Simulation summary

With r²SCAN+rVV10, we obtain for BiInTe2 in R-3m, rhombohedral a ρ of 7.33 g/cm3, an energy above the convex hull of competing phases of 43 meV/atom, a cohesive energy (E_coh) of 2.84 eV/atom and an electronic density of states at the Fermi level N(E_F) of 0.03 per eV per atom.

With r²SCAN+rVV10, we obtain for AuInSnTe4 in I-4 a ρ of 6.56 g/cm3 and a cohesive energy (E_coh) of 3.07 eV/atom.

Calculations on In2Se3 in R3m, rhombohedral with r²SCAN+rVV10 yield a ρ of 5.68 g/cm3 and a cohesive energy (E_coh) of 3.36 eV/atom. Measurements on In2Se3 (orthorhombic) find a density of 5.67 g/cm³. Measurements on In2Se3 (phase not stated) find a cohesive energy of 3.05 eV per atom (heats of formation).

Calculations on Li2PbSiS4 in I-42m, tetragonal with r2SCAN yield a ρ of 3.84 g/cm3, an energy above the convex hull of competing phases of -9 meV/atom and a cohesive energy (E_coh) of 3.90 eV/atom.

Calculations on Cd4GeI4 in I-4, tetragonal with r²SCAN+rVV10 yield a ρ of 5.06 g/cm3, an energy above the convex hull of competing phases of 103 meV/atom and a cohesive energy (E_coh) of 2.06 eV/atom.

Calculations on Ni2PtIn5 in R-3m with r2SCAN yield a ρ of 9.57 g/cm3, an energy above the convex hull of competing phases of 22 meV/atom, a cohesive energy (E_coh) of 3.72 eV/atom and an electronic density of states at the Fermi level N(E_F) of 0.35 per eV per atom.

With r²SCAN+D4, we obtain for Li6NCl3 in Fm-3m, cubic a ρ of 1.72 g/cm3 and an energy above the convex hull of competing phases of 94 meV/atom.

With r²SCAN+rVV10, we obtain for BaPdH4 in Immm, orthorhombic a ρ of 4.90 g/cm3, an energy above the convex hull of competing phases of -4 meV/atom and a cohesive energy (E_coh) of 3.15 eV/atom.

Calculations on CsBa2Ta3O10 in P4/mmm, tetragonal with r2SCAN yield a ρ of 7.39 g/cm3, an energy above the convex hull of competing phases of -4 meV/atom and a cohesive energy (E_coh) of 6.74 eV/atom.

With r2SCAN, we obtain for LuRh3H4 in Pm-3m a ρ of 11.40 g/cm3, a cohesive energy (E_coh) of 4.09 eV/atom and an electronic density of states at the Fermi level N(E_F) of 0.34 per eV per atom.

Calculations on NaCuO in Cmcm, orthorhombic with rev-vdW-DF2 yield a ρ of 3.36 g/cm3 and an energy above the convex hull of competing phases of 60 meV/atom.

With r²SCAN+rVV10, we obtain for KBr3 in Pnnm, orthorhombic a ρ of 3.19 g/cm3, an energy above the convex hull of competing phases of 35 meV/atom and a cohesive energy (E_coh) of 2.34 eV/atom.